First-principles data

When the aqueous cleavage of the Si-Si bond of SiH3-SiH3 (a cluster model of silicon) by HF2⁻ with NH4⁺ (associative mechanism, 3 additional explicit waters, preformed etchant complex at 1 mol/L) is calculated with ωB97M-V/C-PCM//B3LYP-D4 (remark: this method missed its lab check), the Gibbs energy of the reactant complex relative to the separated reactants (25 °C) is 31.7 kJ/mol, the Gibbs energy of the first transition state relative to the separated reactants (Si-F forms, 25 °C) is 84.9 kJ/mol, the Gibbs energy of the intermediate relative to the separated reactants (adduct, 25 °C) is 73.3 kJ/mol, the Gibbs energy of the second transition state relative to the separated reactants (Si-Si breaks and H transfer, 25 °C) is 107.9 kJ/mol and the Gibbs energy of the product complex relative to the separated reactants (25 °C) is -75.2 kJ/mol.

We ran PBEsol on r2SCAN geometries on an added Rh atom in a-SiCN:H (H content 39 at.%) (q = 0 e, averaged over the simulation cells) (remark: not checked against measurements; the glass is a bond-switching model) and found that its barrier to migrate 10 Å from its lowest site is 1.71 eV.

When the reaction MoO2(acac)2 → MoO(acac)2* + O* (MoO2(acac)2 = bis(acetylacetonato)dioxomolybdenum) at a full inhibitor layer of bis(dimethylamino)dimethylsilane (bound by SiMe2(NMe2)2 → SiC6H17N2* + ½ H2; 2.0 per nm²) on bare Mo(110) surface (at a gas pressure of 10 Pa, in a 1.54 nm² simulation cell) is calculated with transition-state theory on optB88-vdW//r2SCAN+rVV10 (remark: not checked against measurements; from a constrained structure, not a true saddle; the adsorbed precursor is ionized, so this holds only at about one per cell; the inhibitors move aside, over an unknown barrier; the rate leaves out the wait in a deeper state, so may be far too fast; the top may be a constrained point on the way into the layer; with estimated vibrations), the log10 of the rate constant of the reaction from the adsorbed state in s⁻¹ (250 °C) is -1.5.

When a surface Al atom (bonded to 6 Ni and 4 Al, and to Cl of the adsorbate; 0.1 Å above the adsorbate-free surface's top heavy atom) beside intact adsorbed MoOCl4 on clean NiAl(110) (adsorbed at an areal density of 1.08/nm²) is calculated with RPBE ΔSCF on r2SCAN+rVV10 geometries (remark: its lab check passed, but had no case like this; may be in another magnetic state; at best metastable, as a reacted form is lower), the core-level Al 2p3/2 binding-energy shift (relative to the substrate's own line) is 0.37 eV.

We ran collision-limit rate theory on PW6B95-D3(BJ)//ωB97X-D3(BJ) on the gas-phase ligand exchange ScCl3 + AlI3 → ScCl2I + AlClI2 (remark: not checked against measurements; no saddle was found, and the real rate may be far lower; one step's saddle wasn't found in DFT; the pair may be trapped as a complex) and found that its log10 of an upper bound on the rate constant in cm³ molecule⁻¹ s⁻¹ (100 °C, high-pressure limit) is -9.8, its log10 of an upper bound on the rate constant in cm³ molecule⁻¹ s⁻¹ (200 °C, high-pressure limit) is -9.7, its log10 of an upper bound on the rate constant in cm³ molecule⁻¹ s⁻¹ (300 °C, high-pressure limit) is -9.7 and its log10 of an upper bound on the rate constant in cm³ molecule⁻¹ s⁻¹ (400 °C, high-pressure limit) is -9.6.

We ran rev-vdW-DF2 on the band of the scissor of BH2 bonded to two Ge (one mode per cell) at the reacting site after the step B2H6(g) → BH3* + BH3(g) (at the two atoms of one dimer (bare Ge and bare Ge)) on otherwise H-covered Si(001)-2×1, with its top layer of Ge (2.4 nm² per periodic cell) (remark: not checked against measurements; the product may have lower forms) and found that its infrared intensity (per cell, field normal to the surface) is 24 km/mol.

When the gas-phase ion-pair formation e⁻ + SnMe2F → SnMe2⁺ + F⁻ + e⁻ is calculated with CCSD(T)//ωB97X-D3(BJ) (remark: not checked against measurements), the thermochemical threshold energy at 0 K is 8.44 eV.

We ran rev-vdW-DF2//r2SCAN+rVV10 on MoOCl4 adsorbed on a full inhibitor layer of (dimethylamino)trimethylsilane (bound by SiMe3(NMe2) + H* → SiC3H9* + C2H7N; 2.8 per nm²) on a-SiO2 slab with 4.1 surface OH per nm² (in-plane cell area 1.45 nm²) (remark: not checked against measurements; one patch of a glass that a learned potential made; the slab has a lower form) and found that its molecular adsorption energy (negative if bound) is -0.45 eV.

When layered hexagonal (held flat) GaN with Gd on 16.7% of the cation sites (clamped to the wurtzite phase's (0001) plane at -2% biaxial strain, one quasi-random Ga40Gd8N48 cell) is calculated with r2SCAN+rVV10 (remark: not checked against measurements), the energy relative to the wurtzite film is 533.3 meV per formula unit.

When one cobalt atom on free-standing monolayer 1H-MoSe2 with one molybdenum vacancy is calculated with rev-vdW-DF2 on r2SCAN+rVV10 geometries (remark: the same calculation in r2SCAN+rVV10 missed its lab check), the binding energy (at its deepest site, against the free atom, positive if bound) is 7.85 eV and the energy relative to an adatom on the pristine sheet (at its deepest site) is -5.52 eV.

When the first intermediate in the aqueous cleavage of the Ga-O bond of [Ga(OH)3-OSi(OH)3]⁻ (a cluster model of a silicate of Ga) by H3PO4 (3 further explicit waters, etchant at 1 mol/L, a path on which the metal first binds the new group; at this point: with the bond whole and a new group other than water on the metal) is calculated with ωB97M-V/SMD//B3LYP-D4, the Ga-O Wiberg bond order (bond to the leaving group) is 0.57, the intrinsic atomic orbital charge on the central Ga is 1.36 e and the intrinsic atomic orbital charge on the leaving O is -1.01 e.

When V_O in amorphous Ga-Zn-O (Ga:Zn = 2:1 at. ratio) (17-site average, 2 Ga + 1 Zn around O) is calculated with HSE06 (remark: a learned potential made the glass; probably too shallow; leaves out levels buried in the valence band), the filled Kohn-Sham defect level relative to the conduction band minimum (charge 0) is -2.44 eV.